Simulation summary

cubic NbW₂Mo in F4̄3m, Ti substitutional on W (next to 4 Mo and 4 W), 1/16 substitution by DFT (r2SCAN) => unit-cell parameter a 6.384 Å, mean dopant–neighbour distance over the 8 closest atoms 2.784 Å, relative change in volume per atom -0.008 %
RuNi2Cu in Cm by DFT (r2SCAN) => unit-cell parameter a 4.440 Å, b-axis lattice constant 2.563 Å, lattice constant c 8.400 Å
trirutile zinc tantalate, Ca substitutional on Ta, 1/8 substitution by DFT (r2SCAN) => unit-cell parameter a 4.760 Å, lattice constant c 9.380 Å, mean dopant–neighbour distance over the 6 closest atoms 2.272 Å, relative change in volume per atom 2.458 %
Fe5Co7 in P3m1 by DFT (PBEsol) (remark: doubtful) => unit-cell parameter a 2.445 Å, lattice constant c 23.86 Å
FeNi6Zn in P4/mmm by DFT (PBEsol) => unit-cell parameter a 3.508 Å, lattice constant c 6.969 Å
CdGa2O4 in P-42m by DFT (r2SCAN) => unit-cell parameter a 4.336 Å, lattice constant c 5.230 Å
triclinic disodium manganese diphosphate (Na₂MnP₂O₇) in P1̄, Ag substitutional on Na (5-fold site), 1/8 substitution by hybrid DFT (HSE06) => unit-cell parameter a 5.365 Å, b-axis lattice constant 6.648 Å, lattice constant c 9.463 Å, mean dopant–neighbour distance over the 5 closest atoms 2.519 Å, relative change in volume per atom 0.447 %
rhombohedral Ca₂RhAl₃ in R3̄m, La substitutional on Ca, 1/8 substitution by DFT (r2SCAN) => unit-cell parameter a 5.529 Å, lattice constant c 13.45 Å, mean dopant–neighbour distance over the 16 closest atoms 3.284 Å, relative change in volume per atom 1.057 %
orthorhombic Ru₂Rh₃CoAl₆ in Fmmm, Ge substitutional on Al (next to 4 Rh and 4 Ru), 1/12 substitution by DFT (r2SCAN) => unit-cell parameter a 5.917 Å, b-axis lattice constant 5.918 Å, lattice constant c 17.71 Å, mean dopant–neighbour distance over the 8 closest atoms 2.561 Å, relative change in volume per atom 0.086 %
monoclinic HfSn₃S₇Se in Cm, As substitutional on S (site 5 of 7), 1/14 substitution by r²SCAN+D3(BJ) => unit-cell parameter a 24.45 Å, b-axis lattice constant 3.678 Å, lattice constant c 6.474 Å, mean dopant–neighbour distance over the 3 closest atoms 2.737 Å, relative change in volume per atom -0.086 %
MoAl, (100) film, about 8 Å thick by DFT (PBEsol) => unit-cell parameter a 3.199 Å, b-axis lattice constant 5.879 Å, mean nearest-neighbour distance 2.606 Å, vertical distance between the top and bottom atoms 6.542 Å
tetragonal Ba₂Pt₄NiGe₃ in P4̄m2 by DFT (r2SCAN) => unit-cell parameter a 4.450 Å, lattice constant c 10.26 Å